Q: What does HISS give for Be on Hf's site in monoclinic HfO2 [P21/c] (net spin 0 μB at charge 0 and 1 μB at charge -1, in a metastable form at charge -1) (remark: it has rearranged away from the named sites; the same atoms are lower as another defect; one charge is never the lowest (negative U); this method missed its lab check)?
A: The trap level E_t − E_v (0/1-) is 2.42 eV and the trap depth E_c − E_t (0/1-) is 4.15 eV.

Q: What does RPBE give for one Mo adatom on a bare (010)-oriented NiSi surface (Pnma cell with its shortest axis along b) (remark: the same calculation in r2SCAN+rVV10 missed its lab check on barriers; probably depends on the cell's size; the thin slab distorts; the surface is metastable, as it has a lower form)?
A: The adatom migration barrier for hopping in the second most favorable direction is 2.782 eV.

Q: What does B3LYP-D4/C-PCM with no outer waters give for [Ru(C2HO4)(H2O)5]2+ in water (octahedral, doublet, ligand bound by 1 carboxyl O, protonated at carboxyl O; ligand, in any protonation state: oxalate)?
A: The harmonic frequency of the highest-energy normal mode is 3781 cm^-1.

Q: What does DFT-HSE06 give for an O-site vacancy (V_O) in alpha-quartz silica [#154] (N↑ − N↓ equivalent to 1 μB at q = +1 and 0 μB at q = 0, higher-lying local minimum at q = 0) (remark: one charge is never the lowest (negative U); such values missed their lab check)?
A: The Franck–Condon relaxation energy in charge state +1 after a vertical transition from charge state 0 is 1.56 eV, the Huang–Rhys factor in charge state +1, starting from the geometry of charge state 0 is 32, the effective phonon energy ħΩ in charge state +1, along the +1/0 configuration coordinate is 43 meV, the Franck–Condon relaxation energy in charge state 0 after a vertical transition from charge state +1 is 1.53 eV, the Huang–Rhys factor in charge state 0, starting from the geometry of charge state +1 is 30 and the effective phonon energy ħΩ in charge state 0, along the +1/0 configuration coordinate is 44 meV.

Q: What does PBEsol on r2SCAN+rVV10 geometries give for a (110) rs-MgO/rs-BeO SL (cation planes per layer: 2 and 1 alternating, stress: 0, space group: P21/m, axes: pseudocubic, a ≤ b) (remark: not checked against measurements)?
A: The site-averaged aa component of the Mg Born effective charge tensor is 1.99 e, the mean Born effective charge Z*_bb of Mg is 1.99 e, the mean Mg Born charge Z* parallel to the c axis is 2.03 e, the site-averaged aa component of the Be Born effective charge tensor is 1.80 e, the mean Born effective charge Z*_bb of Be is 1.80 e and the mean Be Born charge Z* parallel to the c axis is 1.66 e.

Task: estimate the RPBE on rescaled r2SCAN geometries result for an unsupported (100) film with a thickness of 3.01 nm, made of cubic tungsten [#229] (at 300 K, for charge transport in the [001] direction in a slab of 19 atomic planes) (remark: not checked against measurements).
Answer: G_ball/W 27.3 G₀/nm, ballistic conductance per unit cross-sectional area 0.696 ×10¹⁵ S/m², ballistic conductance per unit area normalised by its bulk value 0.773 and conductivity relative to bulk at the same constant relaxation time 0.429

Task: estimate the RPBE on rescaled rev-vdW-DF2 geometries result for substitutional S at a site 4.0 Å below the Rh(110) surface (remark: the same calculation in rev-vdW-DF2 missed its lab check on pure metals).
Answer: substitution energy of S for Rh (S referenced to gas-phase H2S minus H2, Rh to solid Rh) 1.30 eV and ΔE_seg (this site minus the equivalent site at 5.2 Å depth) -0.03 eV

Task: estimate the rev-vdW-DF2 result for the reaction C2H6* → 2 CH3* on Si-terminated NiSi2(111) (remark: this method missed its lab check).
Answer: forward activation barrier from the adsorbed reactant 2.18 eV and transition-state energy relative to the gas-phase reactant 1.98 eV